Computed values

LuTaO4 in P2_12_12 by r²SCANh → net magnetic moment 0.00 μB/atom